First-principles data

reaction Ru(Me-amd)2(CO)2* → Ru(Me-amd)2(CO)* + CO* on Ru(0001) precovered with 12.6 Si per nm², 1.59 nm² cell, Me-amd: N,N'-dimethylacetamidinate
functional: harmonic transition-state theory on rev-vdW-DF2
remark: this method missed its lab check on clean surfaces' barriers; the layer has a lower arrangement that the search missed; the surface itself rearranges; the layer rearranges into a lower form than its reference; the search may have missed a lower arrangement of the layer; DFT didn't follow the whole path; may be too fast, as any rise to the separated fragments isn't counted
log10 of the reactive sticking probability at 300 °C: -6.1